Relaxed structures from a DFT study of the reaction O-H* + O-Mg(C5H5)* → (O)2Mg* + CpH (later ligand exchange; following O-H* + MgCp2 → O-Mg(C5H5)* + CpH; the grafted Mg is bonded to two O and one OH of the surface) on hydroxylated monoclinic HfO2(001), with 7.6 bridging OH per nm²

They can include metastable forms, forms that only their symmetry keeps from distorting, and reference structures, such as a clean host or a free molecule. Many lattices were held, and may come from another functional. Learned potentials proposed many of the starting structures, and made any amorphous part.

A slab (5 C, 20 H, 32 Hf, 1 Mg and 72 O atoms), relaxed in r2SCAN+rVV10 with the first 36 atoms held:
130
Lattice="10.179 0 0 0 10.3684 0 0 0 27.5" pbc="T T F"
H 3.292 1.962 6
H 8.381 1.962 6.001
H 3.289 7.146 6
H 8.379 7.145 6
O 3.831 1.323 6.473
O 8.92 1.323 6.473
O 3.829 6.508 6.472
O 8.919 6.507 6.472
H 0.565 0.193 6.641
H 5.654 0.192 6.641
H 0.564 5.377 6.64
H 5.653 5.374 6.643
O 4.339 3.886 6.775
O 9.429 3.885 6.775
O 4.34 9.069 6.774
O 9.429 9.069 6.774
O 1.188 0.791 7.1
O 6.277 0.791 7.099
O 1.187 5.975 7.099
O 6.276 5.973 7.1
Hf 2.993 4.966 7.691
Hf 8.083 4.966 7.691
Hf 2.994 10.15 7.691
Hf 8.083 10.15 7.691
Hf 5.069 2.405 7.925
Hf 10.159 2.406 7.924
Hf 5.069 7.59 7.924
Hf 10.158 7.59 7.924
O 1.733 3.438 8.218
O 6.823 3.437 8.218
O 1.733 8.621 8.218
O 6.823 8.621 8.218
O 3.591 1.225 9.029
O 8.681 1.225 9.029
O 3.591 6.409 9.028
O 8.681 6.409 9.028
O 4.033 3.888 9.308
O 9.121 3.888 9.313
O 4.034 9.069 9.305
O 9.122 9.072 9.306
O 0.812 1.649 9.829
O 5.903 1.644 9.826
O 0.811 6.83 9.833
O 5.902 6.828 9.827
Hf 2.461 2.775 10.197
Hf 7.55 2.773 10.198
Hf 2.464 7.956 10.196
Hf 7.551 7.956 10.193
Hf 4.698 0.215 10.648
Hf 9.785 0.221 10.649
Hf 4.696 5.402 10.651
Hf 9.789 5.401 10.657
O 1.298 4.263 10.944
O 6.389 4.265 10.941
O 6.383 9.438 10.94
O 1.299 9.45 10.931
O 3.127 1.328 11.593
O 8.216 1.331 11.591
O 3.129 6.51 11.594
O 8.217 6.516 11.597
O 3.618 3.841 11.869
O 8.706 3.843 11.886
O 3.62 9.019 11.864
O 8.707 9.03 11.863
O 0.356 0.902 12.524
O 5.45 0.902 12.511
O 0.355 6.082 12.533
O 5.455 6.093 12.523
Hf 7.139 4.949 12.813
Hf 2.059 4.951 12.822
Hf 2.049 10.128 12.804
Hf 7.145 10.138 12.81
Hf 4.271 2.385 13.255
Hf 9.368 2.391 13.274
Hf 4.279 7.577 13.269
Hf 9.367 7.592 13.255
O 0.856 3.51 13.62
O 5.944 3.501 13.598
O 0.862 8.678 13.596
O 5.941 8.703 13.636
O 2.694 1.275 14.158
O 7.802 1.263 14.154
O 2.73 6.459 14.162
O 7.793 6.462 14.169
O 3.178 3.939 14.44
O 3.165 9.126 14.418
O 8.257 9.128 14.433
O 8.248 3.931 14.474
O 4.996 1.709 15.208
O 10.077 6.948 15.233
O 10.088 1.762 15.257
O 5.008 6.945 15.27
Hf 1.681 2.759 15.527
Hf 6.666 2.836 15.54
Hf 1.68 7.93 15.518
Hf 6.755 7.975 15.52
Hf 8.872 5.407 15.742
Hf 3.73 0.201 15.773
Hf 8.804 0.261 15.781
Hf 3.788 5.36 15.826
O 5.528 4.333 16.313
O 0.467 4.403 16.299
O 0.451 9.573 16.296
O 5.56 9.587 16.334
O 2.396 1.283 16.706
O 7.507 1.411 16.716
H 1.103 5.039 16.709
O 2.327 6.434 16.673
O 7.535 6.504 16.73
H 1.071 10.172 16.763
H 6.166 10.171 16.83
O 2.862 3.831 17.001
O 2.908 9.003 16.968
O 7.964 9.078 16.988
O 7.976 3.988 17.137
H 3.405 3.194 17.474
H 8.471 3.26 17.529
H 3.424 8.365 17.47
H 8.523 8.451 17.457
Mg 6.497 5.205 17.828
H 3.504 5.997 18.585
H 5.373 7.943 18.828
C 4.499 5.885 18.998
C 5.46 6.917 19.167
C 5.013 4.71 19.608
H 4.502 3.759 19.687
C 6.562 6.382 19.871
C 6.285 5.016 20.146
H 7.457 6.919 20.157
H 6.922 4.339 20.7

A slab (5 C, 20 H, 32 Hf, 1 Mg and 72 O atoms), relaxed in r2SCAN+rVV10 with the first 36 atoms held:
130
Lattice="10.179 0 0 0 10.3684 0 0 0 27.5" pbc="T T F"
H 3.292 1.962 6
H 8.381 1.962 6.001
H 3.289 7.146 6
H 8.379 7.145 6
O 3.831 1.323 6.473
O 8.92 1.324 6.473
O 3.829 6.508 6.472
O 8.919 6.507 6.472
H 0.565 0.193 6.641
H 5.654 0.192 6.641
H 0.564 5.377 6.64
H 5.653 5.374 6.643
O 4.339 3.886 6.775
O 9.429 3.885 6.775
O 4.34 9.07 6.774
O 9.429 9.07 6.774
O 1.188 0.791 7.1
O 6.277 0.791 7.099
O 1.187 5.975 7.099
O 6.276 5.973 7.1
Hf 2.993 4.966 7.691
Hf 8.083 4.966 7.691
Hf 2.994 10.15 7.691
Hf 8.083 10.15 7.691
Hf 5.069 2.406 7.925
Hf 10.158 2.406 7.924
Hf 5.069 7.59 7.924
Hf 10.158 7.59 7.924
O 1.733 3.438 8.218
O 6.823 3.437 8.218
O 1.733 8.621 8.218
O 6.823 8.621 8.218
O 3.591 1.225 9.029
O 8.681 1.225 9.029
O 3.592 6.409 9.028
O 8.681 6.409 9.028
O 4.033 3.888 9.307
O 9.123 3.885 9.305
O 4.032 9.071 9.313
O 9.123 9.072 9.308
O 0.813 1.643 9.827
O 5.9 1.647 9.834
O 0.814 6.828 9.826
O 5.901 6.833 9.829
Hf 2.462 2.771 10.194
Hf 7.554 2.771 10.197
Hf 2.461 7.956 10.198
Hf 7.551 7.959 10.197
Hf 4.696 5.405 10.649
Hf 9.788 5.398 10.648
Hf 4.699 0.217 10.658
Hf 9.786 0.218 10.651
O 1.294 4.254 10.941
O 6.388 4.266 10.932
O 1.3 9.449 10.941
O 6.387 9.447 10.944
O 3.128 1.331 11.599
O 8.22 1.326 11.594
O 3.127 6.515 11.591
O 8.218 6.511 11.593
O 3.619 3.845 11.864
O 8.709 3.834 11.865
O 3.617 9.026 11.887
O 8.708 9.024 11.868
O 0.366 0.908 12.524
O 5.445 0.898 12.534
O 0.361 6.086 12.511
O 5.446 6.087 12.524
Hf 7.139 4.943 12.805
Hf 2.055 4.953 12.811
Hf 2.05 10.133 12.813
Hf 7.149 10.135 12.822
Hf 4.278 2.407 13.256
Hf 9.369 2.392 13.269
Hf 4.279 7.575 13.274
Hf 9.361 7.568 13.254
O 0.852 3.518 13.637
O 5.952 3.493 13.597
O 0.855 8.684 13.598
O 5.946 8.693 13.621
O 2.704 1.278 14.171
O 7.82 1.274 14.162
O 2.713 6.447 14.154
O 7.784 6.458 14.159
O 3.168 3.943 14.434
O 8.255 3.94 14.419
O 8.268 9.122 14.439
O 3.159 9.115 14.474
O 4.988 1.763 15.235
O 10.088 6.89 15.207
O 10.1 1.758 15.27
O 4.999 6.947 15.258
Hf 6.772 2.744 15.519
Hf 1.667 2.789 15.52
Hf 6.771 7.942 15.527
Hf 1.578 8.017 15.54
Hf 3.783 0.222 15.743
Hf 8.878 0.174 15.824
Hf 3.716 5.444 15.782
Hf 8.821 5.384 15.774
O 0.47 4.399 16.338
O 5.543 4.389 16.297
O 0.439 9.515 16.313
O 5.557 9.587 16.299
O 7.42 1.248 16.675
O 2.443 1.314 16.732
O 7.487 6.466 16.706
O 2.418 6.592 16.717
H 6.193 10.221 16.712
H 1.077 4.981 16.835
H 6.162 4.987 16.765
O 7.999 3.818 16.97
O 2.877 3.89 16.988
O 7.953 9.016 17.001
O 2.89 9.166 17.133
H 8.52 3.181 17.468
H 3.435 3.264 17.458
H 3.384 8.438 17.526
H 8.499 8.378 17.469
Mg 1.412 0.005 17.832
H 8.632 0.869 18.611
H 0.399 2.727 18.923
C 9.62 0.703 19.025
C 0.443 1.689 19.232
H 9.534 8.925 19.641
C 10.083 9.857 19.597
C 1.521 1.085 19.917
C 1.186 10.091 20.145
H 2.435 1.575 20.227
H 1.796 9.367 20.67

A slab (5 C, 20 H, 32 Hf, 1 Mg and 72 O atoms), relaxed in r2SCAN+rVV10 with the first 36 atoms held:
130
Lattice="10.179 0 0 0 10.3684 0 0 0 27.5" pbc="T T F"
H 3.292 1.962 6
H 8.381 1.962 6.001
H 3.289 7.146 6
H 8.379 7.145 6
O 3.831 1.323 6.473
O 8.92 1.324 6.473
O 3.829 6.508 6.472
O 8.919 6.507 6.472
H 0.565 0.193 6.641
H 5.654 0.192 6.641
H 0.564 5.377 6.64
H 5.653 5.374 6.643
O 4.339 3.886 6.775
O 9.429 3.885 6.775
O 4.34 9.07 6.774
O 9.429 9.07 6.774
O 1.188 0.791 7.1
O 6.277 0.791 7.099
O 1.187 5.975 7.099
O 6.276 5.973 7.1
Hf 2.993 4.966 7.691
Hf 8.083 4.966 7.691
Hf 2.994 10.15 7.691
Hf 8.083 10.15 7.691
Hf 5.069 2.406 7.925
Hf 10.158 2.406 7.924
Hf 5.069 7.59 7.924
Hf 10.158 7.59 7.924
O 1.733 3.438 8.218
O 6.823 3.437 8.218
O 1.733 8.621 8.218
O 6.823 8.621 8.218
O 3.591 1.225 9.029
O 8.681 1.225 9.029
O 3.592 6.409 9.028
O 8.681 6.409 9.028
O 4.033 3.888 9.308
O 9.123 3.885 9.306
O 4.033 9.071 9.313
O 9.123 9.072 9.308
O 0.813 1.643 9.828
O 5.901 1.646 9.835
O 0.814 6.827 9.827
O 5.902 6.832 9.83
Hf 2.463 2.771 10.194
Hf 7.554 2.771 10.197
Hf 2.462 7.956 10.199
Hf 7.551 7.959 10.197
Hf 4.696 5.404 10.649
Hf 9.788 5.398 10.648
Hf 4.699 0.216 10.658
Hf 9.786 0.218 10.651
O 1.294 4.253 10.943
O 6.389 4.265 10.933
O 1.299 9.447 10.942
O 6.388 9.446 10.945
O 3.128 1.331 11.597
O 8.219 1.325 11.594
O 3.127 6.513 11.591
O 8.217 6.51 11.593
O 3.62 3.844 11.865
O 8.71 3.834 11.867
O 3.616 9.025 11.884
O 8.708 9.023 11.869
O 0.367 0.908 12.524
O 5.445 0.896 12.533
O 0.361 6.085 12.512
O 5.446 6.085 12.526
Hf 7.139 4.941 12.805
Hf 2.056 4.952 12.811
Hf 2.05 10.132 12.813
Hf 7.149 10.133 12.823
Hf 4.28 2.407 13.255
Hf 9.37 2.391 13.27
Hf 4.279 7.574 13.274
Hf 9.362 7.567 13.255
O 0.853 3.517 13.637
O 5.954 3.492 13.598
O 0.855 8.685 13.6
O 5.946 8.692 13.62
O 2.707 1.277 14.168
O 7.82 1.273 14.162
O 2.714 6.446 14.155
O 7.786 6.457 14.158
O 3.169 3.942 14.434
O 8.256 3.938 14.421
O 8.268 9.121 14.439
O 3.16 9.113 14.472
O 4.992 1.761 15.234
O 10.088 6.891 15.209
O 10.101 1.756 15.269
O 5 6.945 15.256
Hf 6.774 2.742 15.521
Hf 1.668 2.789 15.519
Hf 6.772 7.941 15.527
Hf 1.579 8.017 15.541
Hf 3.787 0.22 15.739
Hf 8.881 0.172 15.824
Hf 3.717 5.442 15.781
Hf 8.822 5.383 15.773
O 0.472 4.399 16.336
O 5.544 4.388 16.296
O 0.442 9.515 16.316
O 5.56 9.586 16.298
O 7.427 1.249 16.676
O 2.449 1.315 16.727
O 7.484 6.463 16.704
O 2.419 6.59 16.716
H 6.196 10.218 16.713
H 1.079 4.985 16.83
H 6.164 4.99 16.759
O 8.001 3.818 16.971
O 2.877 3.889 16.987
O 7.956 9.014 17.002
O 2.894 9.167 17.133
H 8.52 3.181 17.471
H 3.434 3.261 17.457
H 3.391 8.44 17.525
H 8.498 8.376 17.474
Mg 1.421 0.014 17.831
H 8.65 0.849 18.615
H 0.378 2.758 18.869
C 9.644 0.717 19.027
C 0.446 1.728 19.202
C 10.139 9.894 19.621
H 9.611 8.951 19.691
C 1.544 1.164 19.889
H 2.45 1.682 20.175
C 1.243 10.169 20.151
H 1.872 9.471 20.689

A slab (5 C, 20 H, 32 Hf, 1 Mg and 72 O atoms), relaxed in r2SCAN+rVV10 with the first 36 atoms held:
130
Lattice="10.179 0 0 0 10.3684 0 0 0 27.5" pbc="T T F"
H 3.292 1.962 6
H 8.381 1.962 6.001
H 3.289 7.146 6
H 8.379 7.145 6
O 3.831 1.323 6.473
O 8.92 1.324 6.473
O 3.829 6.508 6.472
O 8.919 6.507 6.472
H 0.565 0.193 6.641
H 5.654 0.192 6.641
H 0.564 5.377 6.64
H 5.653 5.374 6.643
O 4.339 3.886 6.775
O 9.429 3.885 6.775
O 4.34 9.07 6.774
O 9.429 9.07 6.774
O 1.188 0.791 7.1
O 6.277 0.791 7.099
O 1.187 5.975 7.099
O 6.276 5.973 7.1
Hf 2.993 4.966 7.691
Hf 8.083 4.966 7.691
Hf 2.994 10.15 7.691
Hf 8.083 10.15 7.691
Hf 5.069 2.406 7.925
Hf 10.158 2.406 7.924
Hf 5.069 7.59 7.924
Hf 10.158 7.59 7.924
O 1.733 3.438 8.218
O 6.823 3.437 8.218
O 1.733 8.621 8.218
O 6.823 8.621 8.218
O 3.591 1.225 9.029
O 8.681 1.225 9.029
O 3.592 6.409 9.028
O 8.681 6.409 9.028
O 4.031 3.886 9.307
O 9.125 3.887 9.304
O 4.034 9.074 9.301
O 9.124 9.071 9.305
O 0.815 1.64 9.826
O 5.897 1.653 9.837
O 0.816 6.825 9.821
O 5.898 6.837 9.835
Hf 2.461 2.771 10.198
Hf 7.556 2.771 10.194
Hf 2.464 7.957 10.19
Hf 7.555 7.957 10.198
Hf 4.699 5.397 10.649
Hf 9.788 5.403 10.648
Hf 4.697 0.217 10.653
Hf 9.781 0.218 10.652
O 1.295 4.255 10.944
O 6.395 4.268 10.925
O 1.288 9.438 10.945
O 6.393 9.459 10.927
O 3.122 1.328 11.606
O 8.213 1.326 11.594
O 3.128 6.509 11.588
O 8.22 6.509 11.593
O 3.614 9.018 11.842
O 3.619 3.835 11.871
O 8.715 3.833 11.864
O 8.709 9.023 11.864
O 0.363 0.918 12.519
O 5.427 0.882 12.548
O 0.372 6.101 12.508
O 5.439 6.063 12.528
Hf 7.143 4.944 12.801
Hf 2.057 4.957 12.81
Hf 2.055 10.143 12.797
Hf 7.141 10.129 12.808
Hf 4.274 7.578 13.245
Hf 4.28 2.403 13.282
Hf 9.368 2.398 13.27
Hf 9.378 7.578 13.272
O 0.854 3.519 13.636
O 5.962 3.481 13.593
O 0.839 8.737 13.645
O 5.959 8.657 13.576
O 2.687 1.283 14.204
O 7.806 1.275 14.159
O 2.705 6.472 14.157
O 7.787 6.456 14.154
O 8.257 3.939 14.42
O 3.166 3.962 14.434
O 3.193 9.13 14.368
O 8.247 9.112 14.42
O 10.082 6.914 15.218
O 4.972 1.805 15.28
O 10.106 1.753 15.286
O 4.976 6.967 15.262
Hf 1.674 2.798 15.525
Hf 6.761 2.758 15.525
Hf 6.755 7.935 15.512
Hf 1.649 8.031 15.552
Hf 3.764 0.158 15.745
Hf 8.849 0.167 15.777
Hf 8.833 5.397 15.76
Hf 3.708 5.45 15.782
O 5.608 9.646 16.207
O 0.482 4.41 16.334
O 5.56 4.421 16.286
O 0.319 9.481 16.402
H 6.228 10.295 16.618
O 7.486 1.28 16.706
H 6.185 5.049 16.71
H 1.109 5.097 16.678
O 2.289 6.469 16.702
O 7.483 6.465 16.702
O 2.428 1.353 16.807
O 2.872 9.114 16.892
O 8.005 3.842 16.984
O 2.93 3.88 16.994
O 7.917 9.021 17.003
H 3.549 3.217 17.314
H 8.562 8.383 17.326
H 8.567 3.16 17.363
Mg 1.544 10.24 17.655
H 1.946 7.476 18.729
H 9.545 7.076 19.326
C 10.168 7.935 19.549
C 1.474 7.883 19.646
C 9.739 9.202 19.738
H 8.717 9.554 19.68
C 1.858 9.296 19.935
C 0.724 10.055 19.987
H 2.872 9.627 20.124
H 0.678 0.744 20.238
H 1.822 7.212 20.445

A slab (5 C, 20 H, 32 Hf, 1 Mg and 72 O atoms), relaxed in r2SCAN+rVV10 with the first 36 atoms held:
130
Lattice="10.179 0 0 0 10.3684 0 0 0 27.5" pbc="T T F"
H 3.292 1.962 6
H 8.381 1.962 6.001
H 3.289 7.146 6
H 8.379 7.145 6
O 3.831 1.323 6.473
O 8.92 1.324 6.473
O 3.829 6.508 6.472
O 8.919 6.507 6.472
H 0.565 0.193 6.641
H 5.654 0.192 6.641
H 0.564 5.377 6.64
H 5.653 5.374 6.643
O 4.339 3.886 6.775
O 9.429 3.885 6.775
O 4.34 9.07 6.774
O 9.429 9.07 6.774
O 1.188 0.791 7.1
O 6.277 0.791 7.099
O 1.187 5.975 7.099
O 6.276 5.973 7.1
Hf 2.993 4.966 7.691
Hf 8.083 4.966 7.691
Hf 2.994 10.15 7.691
Hf 8.083 10.15 7.691
Hf 5.069 2.406 7.925
Hf 10.158 2.406 7.924
Hf 5.069 7.59 7.924
Hf 10.158 7.59 7.924
O 1.733 3.438 8.218
O 6.823 3.437 8.218
O 1.733 8.621 8.218
O 6.823 8.621 8.218
O 3.591 1.225 9.029
O 8.681 1.225 9.029
O 3.592 6.409 9.028
O 8.681 6.409 9.028
O 4.033 3.888 9.307
O 9.123 3.885 9.305
O 4.032 9.072 9.313
O 9.123 9.072 9.308
O 0.813 1.643 9.827
O 5.901 1.646 9.833
O 0.814 6.828 9.825
O 5.902 6.833 9.829
Hf 2.462 2.772 10.194
Hf 7.554 2.772 10.197
Hf 2.461 7.957 10.198
Hf 7.551 7.959 10.197
Hf 4.697 5.405 10.648
Hf 9.788 5.399 10.648
Hf 4.699 0.217 10.657
Hf 9.786 0.219 10.651
O 1.295 4.255 10.94
O 6.389 4.266 10.932
O 1.3 9.449 10.941
O 6.387 9.447 10.945
O 3.128 1.332 11.597
O 8.22 1.327 11.594
O 3.128 6.515 11.591
O 8.218 6.512 11.593
O 3.619 3.846 11.864
O 8.71 3.836 11.866
O 3.617 9.027 11.887
O 8.708 9.025 11.869
O 0.368 0.911 12.521
O 5.447 0.9 12.532
O 0.363 6.089 12.51
O 5.447 6.089 12.523
Hf 7.14 4.944 12.805
Hf 2.057 4.955 12.81
Hf 2.051 10.135 12.813
Hf 7.149 10.136 12.822
Hf 4.281 2.409 13.255
Hf 9.371 2.393 13.269
Hf 4.28 7.576 13.275
Hf 9.362 7.57 13.255
O 0.854 3.52 13.635
O 5.954 3.496 13.598
O 0.854 8.689 13.601
O 5.945 8.697 13.622
O 2.709 1.279 14.168
O 7.82 1.275 14.163
O 2.714 6.448 14.154
O 7.785 6.46 14.159
O 3.17 3.944 14.434
O 8.257 3.941 14.421
O 8.268 9.122 14.439
O 3.159 9.116 14.474
O 4.995 1.762 15.234
O 10.088 6.895 15.209
O 10.103 1.758 15.265
O 5.002 6.946 15.256
Hf 6.775 2.746 15.521
Hf 1.669 2.791 15.517
Hf 6.773 7.944 15.528
Hf 1.577 8.023 15.544
Hf 3.787 0.223 15.74
Hf 8.881 0.176 15.821
Hf 3.715 5.447 15.782
Hf 8.821 5.388 15.774
O 0.47 4.399 16.333
O 5.541 4.388 16.297
O 0.441 9.52 16.322
O 5.559 9.587 16.304
O 2.451 1.321 16.726
O 7.438 1.259 16.68
O 7.488 6.47 16.707
O 2.421 6.598 16.717
H 6.195 10.213 16.727
H 1.075 4.974 16.841
H 6.159 4.982 16.771
O 7.997 3.826 16.973
O 2.873 3.895 16.988
O 7.955 9.019 17.001
O 2.892 9.173 17.134
H 8.512 3.182 17.468
H 3.429 3.269 17.461
H 3.387 8.446 17.529
H 8.494 8.384 17.48
Mg 1.422 0.022 17.836
H 8.641 0.757 18.656
H 0.286 2.748 18.858
C 9.644 0.672 19.058
C 0.406 1.726 19.199
C 0.021 9.88 19.659
H 9.715 8.916 19.752
C 1.538 1.22 19.876
H 2.427 1.779 20.137
C 1.3 10.218 20.163
H 1.968 9.557 20.699

A slab (14 H, 32 Hf, 1 Mg and 72 O atoms), relaxed in r2SCAN+rVV10 with the first 36 atoms held:
119
Lattice="10.179 0 0 0 10.3684 0 0 0 27.5" pbc="T T F"
H 3.292 1.962 6
H 8.381 1.962 6.001
H 3.289 7.146 6
H 8.379 7.145 6
O 3.831 1.323 6.473
O 8.92 1.324 6.473
O 3.829 6.508 6.472
O 8.919 6.507 6.472
H 0.565 0.193 6.641
H 5.654 0.192 6.641
H 0.564 5.377 6.64
H 5.653 5.374 6.643
O 4.339 3.886 6.775
O 9.429 3.885 6.775
O 4.34 9.07 6.774
O 9.429 9.07 6.774
O 1.188 0.791 7.1
O 6.277 0.791 7.099
O 1.187 5.975 7.099
O 6.276 5.973 7.1
Hf 2.993 4.966 7.691
Hf 8.083 4.966 7.691
Hf 2.994 10.15 7.691
Hf 8.083 10.15 7.691
Hf 5.069 2.406 7.925
Hf 10.158 2.406 7.924
Hf 5.069 7.59 7.924
Hf 10.158 7.59 7.924
O 1.733 3.438 8.218
O 6.823 3.437 8.218
O 1.733 8.621 8.218
O 6.823 8.621 8.218
O 3.591 1.225 9.029
O 8.681 1.225 9.029
O 3.592 6.409 9.028
O 8.681 6.409 9.028
O 4.033 3.881 9.304
O 9.121 3.885 9.306
O 4.037 9.072 9.312
O 9.119 9.07 9.327
O 0.811 1.646 9.828
O 5.903 1.646 9.827
O 0.816 6.832 9.817
O 5.906 6.831 9.819
Hf 2.465 2.768 10.195
Hf 7.554 2.77 10.194
Hf 2.456 7.968 10.194
Hf 7.541 7.967 10.207
Hf 4.702 5.398 10.637
Hf 9.783 5.41 10.64
Hf 4.713 0.215 10.658
Hf 9.79 0.223 10.661
O 1.29 4.255 10.929
O 6.389 4.254 10.933
O 1.306 9.465 10.933
O 6.412 9.469 10.948
O 3.143 1.33 11.601
O 8.223 1.339 11.608
O 3.13 6.517 11.582
O 8.221 6.531 11.594
O 3.616 3.842 11.867
O 8.709 3.852 11.872
O 3.614 9.034 11.879
O 8.711 9.053 11.939
O 0.38 0.924 12.518
O 5.471 0.911 12.528
O 0.363 6.1 12.484
O 5.461 6.092 12.478
Hf 2.039 4.94 12.796
Hf 7.139 4.939 12.814
Hf 2.063 10.149 12.824
Hf 7.163 10.154 12.869
Hf 4.258 7.544 13.221
Hf 4.287 2.391 13.264
Hf 9.366 2.409 13.257
Hf 9.364 7.561 13.269
O 5.941 8.678 13.544
O 0.863 3.514 13.628
O 5.935 3.529 13.63
O 0.884 8.666 13.556
O 2.699 6.425 14.14
O 2.736 1.264 14.184
O 7.835 1.302 14.188
O 7.789 6.436 14.151
O 3.174 3.924 14.44
O 8.267 3.943 14.463
O 3.201 9.094 14.495
O 8.228 9.136 14.63
O 5.027 6.808 15.118
O 10.163 6.811 15.13
O 5.031 1.731 15.223
O 10.158 1.725 15.199
Hf 1.72 2.759 15.498
Hf 6.774 2.768 15.54
Hf 1.61 7.971 15.474
Hf 6.62 7.992 15.467
Hf 3.941 0.124 15.812
Hf 3.71 5.421 15.773
Hf 8.788 5.489 15.794
Hf 8.956 0.316 15.906
O 0.403 9.383 16.201
O 0.408 4.328 16.32
O 5.562 9.431 16.31
O 5.48 4.34 16.375
O 7.509 1.382 16.74
O 2.51 6.639 16.726
O 7.662 6.829 16.718
O 2.503 1.306 16.753
H 0.99 4.81 16.93
O 2.825 3.895 17.006
O 7.894 4.009 17.042
H 6.059 4.76 17.031
O 2.877 9.193 17.237
H 3.409 3.257 17.43
H 8.461 3.368 17.482
H 3.259 8.359 17.54
Mg 1.338 0.002 17.584
O 9.727 0.585 17.937
H 9.144 1.13 18.467

A slab (14 H, 32 Hf, 1 Mg and 72 O atoms), relaxed in r2SCAN+rVV10 with the first 36 atoms held:
119
Lattice="10.179 0 0 0 10.3684 0 0 0 27.5" pbc="T T F"
H 3.292 1.962 6
H 8.381 1.962 6.001
H 3.289 7.146 6
H 8.379 7.145 6
O 3.831 1.323 6.473
O 8.92 1.324 6.473
O 3.829 6.508 6.472
O 8.919 6.507 6.472
H 0.565 0.193 6.641
H 5.654 0.192 6.641
H 0.564 5.377 6.64
H 5.653 5.374 6.643
O 4.339 3.886 6.775
O 9.429 3.885 6.775
O 4.34 9.07 6.774
O 9.429 9.07 6.774
O 1.188 0.791 7.1
O 6.277 0.791 7.099
O 1.187 5.975 7.099
O 6.276 5.973 7.1
Hf 2.993 4.966 7.691
Hf 8.083 4.966 7.691
Hf 2.994 10.15 7.691
Hf 8.083 10.15 7.691
Hf 5.069 2.406 7.925
Hf 10.158 2.406 7.924
Hf 5.069 7.59 7.924
Hf 10.158 7.59 7.924
O 1.733 3.438 8.218
O 6.823 3.437 8.218
O 1.733 8.621 8.218
O 6.823 8.621 8.218
O 3.591 1.225 9.029
O 8.681 1.225 9.029
O 3.592 6.409 9.028
O 8.681 6.409 9.028
O 4.031 3.886 9.308
O 9.125 3.887 9.306
O 4.033 9.074 9.303
O 9.124 9.072 9.307
O 0.817 1.636 9.826
O 5.897 1.653 9.839
O 0.816 6.822 9.82
O 5.899 6.837 9.836
Hf 2.461 2.771 10.199
Hf 7.556 2.77 10.196
Hf 2.463 7.956 10.191
Hf 7.554 7.958 10.2
Hf 4.7 5.397 10.648
Hf 9.787 5.404 10.649
Hf 4.696 0.217 10.654
Hf 9.782 0.218 10.654
O 1.291 4.252 10.949
O 6.397 4.268 10.927
O 6.394 9.461 10.927
O 1.282 9.43 10.956
O 3.123 1.329 11.605
O 8.214 1.326 11.597
O 3.128 6.508 11.586
O 8.219 6.508 11.593
O 3.611 9.02 11.846
O 3.618 3.837 11.869
O 8.716 3.832 11.868
O 8.71 9.024 11.869
O 0.367 0.924 12.519
O 5.429 0.883 12.549
O 0.373 6.109 12.509
O 5.439 6.061 12.528
Hf 7.145 4.945 12.802
Hf 2.056 4.96 12.808
Hf 2.053 10.141 12.804
Hf 7.141 10.129 12.811
Hf 4.275 7.576 13.244
Hf 4.281 2.405 13.279
Hf 9.366 2.395 13.273
Hf 9.38 7.582 13.278
O 0.845 3.526 13.644
O 5.961 3.484 13.594
O 5.96 8.655 13.571
O 0.83 8.754 13.674
O 2.689 1.281 14.201
O 7.806 1.276 14.163
O 2.702 6.475 14.151
O 7.791 6.458 14.153
O 8.258 3.939 14.424
O 3.165 3.963 14.427
O 3.195 9.124 14.379
O 8.244 9.113 14.425
O 10.081 6.916 15.224
O 10.114 1.733 15.296
O 4.971 1.808 15.273
O 4.975 6.966 15.252
Hf 1.67 2.813 15.52
Hf 6.759 2.763 15.526
Hf 6.753 7.931 15.508
Hf 1.648 8.016 15.573
Hf 3.777 0.161 15.734
Hf 8.831 0.164 15.79
Hf 8.831 5.397 15.768
Hf 3.71 5.45 15.779
O 5.607 9.648 16.187
O 0.479 4.407 16.339
O 5.558 4.418 16.288
O 0.278 9.46 16.475
H 6.219 10.28 16.633
O 7.477 1.283 16.708
H 6.178 5.04 16.726
H 1.103 5.084 16.704
O 2.295 6.466 16.685
O 7.476 6.464 16.696
O 2.448 1.377 16.802
O 2.861 9.137 16.908
O 7.998 3.842 16.981
O 2.926 3.885 16.985
O 7.888 9.019 17.006
H 3.546 3.226 17.313
H 8.541 3.168 17.398
H 8.501 8.366 17.36
Mg 1.547 10.286 17.579
